Simulation summary

| formula | system | functional | remark | result |
|---|---|---|---|---|
| aminated m-HfO₂(001) slab carrying bridge-bonded NH₂ (3.8 nm⁻²) and bridge-bonded OH (3.8 nm⁻²) | reaction MoF6 → MoF5* + F*, in-plane cell area 1.06 nm² | r²SCAN+rVV10 | this method missed its lab check on barriers; other bonds change too; the slab has a lower form | TS energy relative to separated reactants -1.25 eV |
| clean W(110) | reaction Y(MeCp)3 → C18H20Y* + H* (by C-H scission; Y(MeCp)3 = tris(methylcyclopentadienyl)yttrium) at a full inhibitor layer of aniline (bound by aniline → C6H6N* + ½ H2; 2.7 per nm²), less one molecule per cell,, in-plane cell area 1.48 nm² | optB88-vdW//r²SCAN+rVV10 | not checked against measurements; an unconfirmed saddle | TS energy relative to separated reactants -0.91 eV; energy barrier with respect to the adsorbed state 0.49 eV; ΔE‡ shift of the TS level by the inhibitor (inhibited − uninhibited, best site on each) 2.06 eV |